Computed values

compound & space group & theory & result \\
\hline
BiZrNbO₆ & #163 & DFT (r2SCAN) & Nb 4d PDOS per atom integrated over occupied states 2.5; normalized first moment of the occupied Nb 4d projected density of states about the VBM -4.62 eV; O 2p PDOS per atom integrated over occupied states 4.9; normalized first moment of the occupied O 2p projected density of states about the VBM -3.23 eV \\
AuSbOSe & P21 & DFT (r2SCAN) & O 2p PDOS per atom integrated over occupied states 5.0; normalized first moment of the occupied O 2p projected density of states about the VBM -4.35 eV; Se 4p PDOS per atom integrated over occupied states 4.5; normalized first moment of the occupied Se 4p projected density of states about the VBM -2.83 eV \\